Calculated properties

Formula, Case, Functional, Remark, Fermi contact hyperfine constant of ⁷⁵As [MHz], Axial component T of the As-75 hyperfine tensor (A∥ = a_iso + 2T) [MHz]
gallium arsenide, "Si_As-Vac_As associate, charge +1, spin 1/2, about Cs symmetry, nucleus: As with 4 Ga at 2.45 to 2.48 Å, 2.45 Å from the atom with the most spin", HSE, this charge is never the stable one; the isotropic part lacks core polarization; in a test radical the isotropic part was over 25% off the all-electron value, 34.6, 12.5